Simulation summary

InGaZnO4 (amorphous, low density, 5.24 g/cm³), Zn atom (with a share of the trapped electrons; neighbours O at 2.02, 2.03 and 2.07 Å; nearest metal Ga at 2.63 Å; 1.59 Å from the defect) at an O vacancy holding one H (charge -1; as H on metal; the missing O was bonded to 1 Ga and 2 Zn; nearest metals Zn at 1.3 Å, Zn at 1.6 Å, Ga at 1.7 Å, In at 3.1 Å and Zn at 3.5 Å)
functional: LAK ΔSCF on r2SCAN geometries
remark: not checked against measurements; a learned potential made the glass; metals trap two of the electrons, and in HSE06 such forms are almost never as stable as charge +1; without the cell's charged background, about 0.2 eV higher per unit of positive charge
Zn 2p core-level shift (CLS) from the mean Zn binding energy in the pristine film: -0.03 eV

amorphous Ga-Zn-O with Ga:Zn = 1:5, random atom, defect-free
functional: r2SCAN ΔSCF
remark: not checked against measurements; a learned potential made the glass
highest Zn 2p core-level shift among 4 sites, relative to the mean Zn 2p binding energy of the defect-free film: 0.88 eV
1-standard-deviation spread of the Zn 2p XPS chemical shift over 4 sites: 0.46 eV

non-crystalline In–Ga–Zn oxide with [In]:[Ga]:[Zn] = 5:1:3, Zn atom (neighbours O at 1.89, 1.94, 1.99 and 2.02 Å; nearest metal Ga at 3.05 Å; 3.98 Å from the defect) at an O vacancy (charge +2; the missing O was bonded to 3 In and 1 Zn; nearest metals Zn at 2.1 Å, In at 2.5 Å, In at 2.8 Å, In at 2.9 Å and Zn at 3.2 Å)
functional: LAK ΔSCF on r2SCAN geometries
remark: not checked against measurements; a learned potential made the glass; includes a lasting rearrangement of the glass; without the cell's charged background, about 0.2 eV higher per unit of positive charge
Zn 2p core-level shift (CLS) from the mean Zn binding energy in the pristine film: -0.15 eV

amorphous In-Ga-Zn oxide (In:Ga:Zn = 1:3:2), Zn atom (neighbours O at 1.90, 1.94, 2.02, 2.30 and 2.39 Å; nearest metal In at 2.80 Å; 2.41 Å from the defect) at an O vacancy (charge +2; the missing O was bonded to 1 In, 1 Ga and 1 Zn; nearest metals In at 2.4 Å, Zn at 2.4 Å, Ga at 3.2 Å, Ga at 3.3 Å and In at 3.4 Å)
functional: LAK ΔSCF on r2SCAN geometries
remark: not checked against measurements; a learned potential made the glass; includes a lasting rearrangement of the glass; without the cell's charged background, about 0.2 eV higher per unit of positive charge
Zn 2p core-level shift (CLS) from the mean Zn binding energy in the pristine film: 0.39 eV

non-crystalline In–Ga–Zn oxide with [In]:[Ga]:[Zn] = 2:1:2, Zn atom (neighbours O at 1.98, 2.00 and 2.12 Å; H at 1.60 Å; nearest metal Ga at 2.85 Å; 1.6 Å from the defect) at an O vacancy holding one H (charge +1; as H on metal; the missing O was bonded to 2 In, 1 Ga and 1 Zn; nearest metals Zn at 1.9 Å, In at 2.2 Å, Ga at 2.4 Å, In at 2.6 Å and Zn at 3.1 Å)
functional: r2SCAN ΔSCF
remark: not checked against measurements; a learned potential made the glass; without the cell's charged background, about 0.2 eV higher per unit of positive charge
Zn 2p core-level shift (CLS) from the mean Zn binding energy in the pristine film: 0.65 eV

amorphous Ga-Zn-O with Ga:Zn = 1:2, Zn atom (neighbours O at 1.92, 1.94, 1.97 and 2.17 Å; nearest metal Ga at 2.91 Å; 2.41 Å from the defect) at interstitial H (charge +1; as a hydroxyl; nearest metals Zn at 2.3 Å, Zn at 2.4 Å, Ga at 2.5 Å, Zn at 2.5 Å and Zn at 2.6 Å)
functional: r2SCAN ΔSCF
remark: not checked against measurements; a learned potential made the glass; without the cell's charged background, about 0.2 eV higher per unit of positive charge
Zn 2p core-level shift (CLS) from the mean Zn binding energy in the pristine film: 0.68 eV